Calculated properties

Q: What does HSE06 on r2SCAN geometries give for an O atom (bonded to 3 In; 3.08 Å from the defect) at an O vacancy (charge +2; the missing O was bonded to 1 In and 2 Ga; nearest metals Ga at 2.0 Å, Ga at 2.1 Å, In at 2.2 Å, Ga at 3.2 Å and In at 3.2 Å) in amorphous indium-gallium oxide (3:1 In:Ga) (remark: such values missed their lab check; a learned potential made the glass)?
A: The ¹⁷O QCC (C_Q) is 4.11 MHz.

Q: What does ωB97M-V//ωB97X-D3(BJ) give for the gas-phase dissociative electron attachment e⁻ + Rh(thd)(CO) → Rh(CO) + thd⁻ (thd: 2,2,6,6-tetramethyl-3,5-heptanedionato) (remark: not checked against measurements)?
A: The thermodynamic energy threshold E_thr at 0 K is 0.60 eV.

Task: estimate the r2SCAN+rVV10//rev-vdW-DF2 result for the reaction Rh(acac)(CO)2* → Rh(CH3C(O)CHC(CH2)O)(CO)2* + H* on Rh(111) (acac: acetylacetonate) (remark: this method puts whole depositions too far uphill; the slab's lower magnetic state isn't used).
Answer: reaction energy at infinite separation of the adsorbed species -0.55 eV

Task: estimate the LAK result for Au2TiAl in Fm-3m (remark: not checked against measurements; the lattice has imaginary phonons at 295 K in one or more functionals).
Answer: ρ₀λ product (constant mean free path approximation) 13.4 ×10⁻¹⁶ Ω m²

Q: What does r2SCAN-D4/SMD//B3LYP-D4 give for the hydrolysis of the Ge–F bond of Ge(OH)3-F in water (microsolvated by 3 additional waters, in pure water, associative channel) (remark: this method missed its lab check; in ωB97M-V/SMD it lies below a neighboring minimum, so is no barrier from that side)?
A: The free energy of the hydrogen-transfer transition state TS2 with respect to the isolated reactants at 25 °C is -5.2 kJ/mol.

Task: estimate the scalar-relativistic Hartree-Fock result for a pair of neutral Li and Sr atoms in vacuum (lowest state identified, spin-unrestricted SCF) (remark: unlike r2SCAN's).
Answer: twice the total spin projection (2S_z) at 1.6 Å 1

Q: What does rev-vdW-DF2 give for CN adsorbed on Al/Sc-terminated Al3Sc(111) (remark: the surface itself rearranges)?
A: The minimum adsorbate–surface C–Al distance is 2.00 Å, the minimum adsorbate–surface C–Sc distance is 2.21 Å, the minimum adsorbate–surface N–Al distance is 1.95 Å, the minimum adsorbate–surface N–Sc distance is 2.17 Å and the adsorbate C–N bond length is 1.39 Å.

Task: estimate the HISS result for interstitial H near the interface of amorphous HfO2 on amorphous InGa3Zn2O8 (6.0 Å into the amorphous HfO2 from interface 2, bonded to 1 O at charge +1, bonded to 2 Hf at charge -1) (remark: one site in one model; not converged with the cell's size; the same calculation in HSE06 missed its lab check).
Answer: effective electron correlation energy, U_eff, of the defect in charge state 0 -4.13 eV

Q: What does B3LYP-D4/C-PCM give for the aqueous cleavage of the Al-O bond of Al(OH)2(H2O)-OAl(OH)2(H2O) (a cluster model of Al2O3) by acid hydrolysis with H3O⁺ (3 further explicit waters, etchant at 1 mol/L, hydrolysis) (remark: this method missed its lab check; the metal has fewer neighbors than in many solids, so may react far more easily than its film; the metal may hold too few waters; ωB97M-V's barriers on metals are below measured ones; forms with a further bridge, which can be much lower, were left out)?
A: The free energy rise between the two structures that determine the ωB97M-V barrier (25 °C) is 49.9 kJ/mol.

Q: What does ωB97M-V//ωB97X-D3(BJ) give for an intermediate of the gas-phase ligand exchange Ir(acac)(CO)2 + SiH2Cl2 → IrCl(CO)2 + SiH2ClOC(CH3)(CHC(CH3)(O)) (singlet, with both the old and the new bonds; acac: acetylacetonate) (remark: not checked against measurements)?
A: The enthalpy relative to the separated reactants at 298 K is 78.9 kJ/mol.

Task: estimate the rev-vdW-DF2 on r2SCAN+rVV10 geometries result for a single Mn adatom on freestanding graphene with one C vacancy, lattice expanded 4% in both in-plane directions (remark: not checked against measurements; leaving the opening costs more).
Answer: energy barrier for passing through the monolayer from the landing site 1.37 eV

Q: What does rev-vdW-DF2//r2SCAN+rVV10 give for the reaction HCl(g) → Cl(surface) + 1/2 H2(g) on Cl adsorbed on clean Pt(110), coverage 9.2 nm⁻² (0.87 nm² slab cell) (remark: r2SCAN+rVV10 missed its lab check; its electronic state is in doubt; r2SCAN+rVV10's magnetism here may be an artefact)?
A: The coverage-averaged reaction energy, 0 → this coverage is -0.71 eV.